Computed values

## As₂Ca₄ClI (R3̄m)
r2SCAN+D3(BJ)-ATM results
orientationally averaged effective hole mass (harmonic average): 0.651 m_e